Simulation summary

| crystal | symmetry | case | theory | lowest zone-center optical phonon frequency (negative if imaginary) [cm-1] |
|---|---|---|---|---|
| Cu2AlBSe4 | #82 | -3% uniaxial strain along [001] | HSEsol | 65.11 |
| Zr2NbIr | #40 | - | PET-OMAD-S (machine-learned potential) | 94.20 |
| Pd2AuZn3 | #123 | - | r2SCAN | 59.20 |
| AgInSe2 | #156 | - | MACE-MPA-0 (machine-learned potential) | 27.85 |